Rb₃AgPu₂O₉ (space group P3̄m1, trigonal); r2SCAN+U; electrons per atom (filled shells, Rb 4p) 5.9; band centre from the valence band top (filled shells, Rb 4p) -9.06 eV; electrons per atom (filled shells, Ag 4d) 9.7; band centre from the valence band top (filled shells, Ag 4d) -1.82 eV; electrons per atom (filled shells, Pu 6d) 1.7; band centre from the valence band top (filled shells, Pu 6d) -3.60 eV
YMg₁₁Cu (space group C2/m, monoclinic); r²SCAN; electrons per atom (filled shells, Y 4d) 2.8; band centre from the Fermi level (filled shells, Y 4d) -1.13 eV; electrons per atom (filled shells, Cu 3d) 9.9; band centre from the Fermi level (filled shells, Cu 3d) -2.98 eV
CaLa₂Zn₈ (space group Immm, orthorhombic); r²SCAN; electrons per atom (filled shells, La 5d) 3.1; band centre from the Fermi level (filled shells, La 5d) -1.83 eV; electrons per atom (filled shells, La 4f) 0.2; band centre from the Fermi level (filled shells, La 4f) -1.28 eV; electrons per atom (filled shells, Zn 3d) 10; band centre from the Fermi level (filled shells, Zn 3d) -7.34 eV
CaZn₂Al₄ (space group Cmmm, orthorhombic); r²SCAN; electrons per atom (filled shells, Zn 3d) 9.9; band centre from the Fermi level (filled shells, Zn 3d) -7.86 eV; electrons per atom (filled shells, Al 3p) 2.5; band centre from the Fermi level (filled shells, Al 3p) -3.95 eV
AgSc5Te8 (space group F-43m); r2SCAN+rVV10; electrons per atom (filled shells, Te 5p) 4.7; band centre from the valence band top (filled shells, Te 5p) -2.15 eV
Rb₂SnTeS₅ (space group Cmc2₁, orthorhombic); r2SCAN+rVV10; electrons per atom (filled shells, Rb 4p) 6.0; band centre from the valence band top (filled shells, Rb 4p) -10.02 eV; electrons per atom (filled shells, Sn 5s) 1.2; band centre from the valence band top (filled shells, Sn 5s) -8.28 eV; electrons per atom (filled shells, Sn 5p) 2.0; electrons per atom (filled shells, Te 5s) 1.9
Co₄ZnGe₆ (space group I4̄2m, tetragonal); r²SCAN; electrons per atom (filled shells, Co 3d) 8.1; band centre from the Fermi level (filled shells, Co 3d) -2.23 eV; electrons per atom (filled shells, Zn 3d) 10; band centre from the Fermi level (filled shells, Zn 3d) -7.57 eV; electrons per atom (filled shells, Ge 4s) 1.5; band centre from the Fermi level (filled shells, Ge 4s) -9.10 eV
C₁₁H₉Cl₂N₃O (space group P1̄, triclinic); r2SCAN+rVV10; electrons per atom (filled shells, N 2p) 3.5; band centre from the valence band top (filled shells, N 2p) -3.73 eV; electrons per atom (filled shells, Cl 3p) 5.0; band centre from the valence band top (filled shells, Cl 3p) -2.92 eV